DFT results

r2SCAN with semicore states run on amorphous ternary oxide containing gallium and zinc in a mole ratio of 1 to 5, O atom (bonded to 4 Zn at 1.95 to 2.02 Å) (the higher in coupling of 2 such), pristine, quenched model 1 (remark: such values missed their lab check; a learned potential made the glass) finished: ¹⁷O quadrupolar coupling constant C_Q = 1.83 MHz
rev-vdW-DF2 with HSE06 band edges run on alpha-germanium(II) selenide, S_Se, chemical potentials referenced to the elemental phases (remark: not checked against measurements) finished: E_form (EF at midgap) = -0.13 eV, stable charge state q at midgap EF = 0.00 e
PBEsol ΔSCF on r2SCAN+rVV10 geometries run on pristine Ru(0001), C atom (bonded to 3 H and C) of intact adsorbed BuOH, 0.99 nm⁻² coverage (remark: not checked against measurements) finished: core-level C 1s binding-energy shift (relative to C bonded to 3 H and C in gaseous BuOH, after adding the adsorbate-free surface's work function) = -0.98 eV
r2SCAN+rVV10//rev-vdW-DF2 run on MoCl4(ads) on Mo5Si3(110) with Si termination (remark: the same calculation in rev-vdW-DF2 missed its lab check on binding energies; a bond is so stretched that an adsorbate may be little more than its pieces; some starts fell apart, so it may be short-lived) finished: harmonic ΔG_ads at 200 °C, 10 Pa = -2.04 eV, harmonic ΔG_ads at 300 °C, 10 Pa = -1.74 eV, harmonic ΔG_ads at 400 °C, 10 Pa = -1.45 eV
r2SCAN+rVV10 on rescaled rev-vdW-DF2 geometries run on Ga in place of one Si atom 0.6 Å below the Ni-terminated δ-Ni2Si(100) surface, axes b < a < c (remark: the same calculation in rev-vdW-DF2 missed its lab check on pure metals; the clean slab may be magnetic) finished: substitutional incorporation energy (Ga source: gaseous GaH3 minus 3/2 H2, Si sink: crystalline Si) = -0.98 eV
r2SCAN+rVV10 run on α-cristobalite SiO2(101) with 4.9 single silanols per nm², surface O atom (bonded to Si, and to Al of the adsorbate; level with the adsorbate-free surface's top heavy atom) beside reacted Al(NMe2)3 (turned into C6H19AlN3 (with H from the slab, on O)), coverage 0.61 per nm² (remark: other products may be lower) finished: r(O-Si) = 1.58 Å, bond length between surface O and adsorbate Al = 1.72 Å
LAK on r2SCAN geometries run on amorphous InGaZnO4, O atom (bonded to 2 In and 2 Zn; 3.15 Å from the defect) at an O vacancy (charge +2; the missing O was bonded to 3 In and 1 Zn; nearest metals In at 2.2 Å, In at 2.4 Å, Zn at 2.5 Å, In at 2.5 Å and Zn at 3.1 Å) (remark: such values missed their lab check; a learned potential made the glass; the sign means little, as η is near 1) finished: ¹⁷O quadrupolar coupling constant C_Q = 3.42 MHz
transition-state theory on r2SCAN+rVV10 run on Al2O3 glass, one H2 molecule (remark: not checked against measurements; a learned potential made the glass; uncertain by an order of magnitude or more; a real film may be far more permeable) finished: log10 permeability in mol/(m s Pa) at 25 °C (dilute-gas limit, median of 5 cells) = -50.8, log10 permeability in mol/(m s Pa) at 200 °C (dilute-gas limit, median of 5 cells) = -37.1, log10 permeability in mol/(m s Pa) at 400 °C (dilute-gas limit, median of 5 cells) = -30.2
r2SCAN+rVV10 run on tetragonal P42/nmc Hf0.5Zr0.5O2 with Er substituting 6.25% of the cation sites and charge-compensating vacancies on 1.56% of the O sites, on a (111) polar-phase template at -2% epitaxial strain, in its own energetically favored orientation, one Hf15Zr15Er2O63 quasirandom configuration (remark: this method missed its lab check; the tetragonal cell is distorted, and is tetragonal only on average) finished: average low-frequency dielectric constant at constant strain = 33.3, static εzz at fixed strain, z along the film normal and the fourfold axis at about 55° to z = 37.8, smallest principal value of εr^S (static) = 19.7, ε2^S (static, ε1^S ≤ ε2^S ≤ ε3^S, principal values) = 34.8, largest principal static dielectric constant at fixed strain = 45.4
r2SCAN+rVV10//rev-vdW-DF2 run on reaction of adsorbed cyclo[CCCH2CHCHCCHCH] with adsorbed O to adsorbed cyclo[CCCHCHCCHCHCH] and OH on Rh(111) (remark: not checked against measurements; the slab's lower magnetic state isn't used) finished: energy change of the surface reaction, each species adsorbed on its own = -0.13 eV
optB88-vdW//rev-vdW-DF2 run on MoO3/Mo(111) (remark: the same calculation in rev-vdW-DF2 missed its lab check on binding energies) finished: harmonic ΔG_ads at 200 °C, 10 Pa = -6.35 eV, harmonic ΔG_ads at 300 °C, 10 Pa = -6.06 eV, harmonic ΔG_ads at 400 °C, 10 Pa = -5.78 eV
transition-state theory on rev-vdW-DF2//r2SCAN+rVV10 run on bare TiN(100), reaction [C4H3S]* + Ru(tmm)(CO)3 → [C4H3S]Ru(tmm)(CO)2* + CO (Ru(tmm)(CO)3 = tricarbonyl(trimethylenemethane)ruthenium) at a full inhibitor layer of thiophene (bound by thiophene → C4H3S* + ½ H2; 3.9 per nm²), less one molecule per cell,, 1.78 nm² cell, gas at 10 Pa (remark: not checked against measurements; an unconfirmed saddle; other bonds change too; with estimated vibrations) finished: log10 of net reaction events per site per second at 150 °C, disregarding competing reactions = -13.5, log10 of net reaction events per site per second at 250 °C, disregarding competing reactions = -11.0, log10 of net reaction events per site per second at 350 °C, disregarding competing reactions = -9.3